Computed values

Formula	Symmetry	Method	Electronic density of states near the Fermi level (within about 0.2 eV) [states/eV per atom]
Al6WNb	No. 123	WC	0.452